Sn2GeSi2 (R-3m), +1.6% biaxial strain in the (0001) plane, other dimensions held; DFT-LDA; density of states within about 0.2 eV of the Fermi level: 0.126 states/eV per atom; energy relative to the unstrained cell: 5.629 meV/atom; mean in-plane stress, positive in tension: 2.130 GPa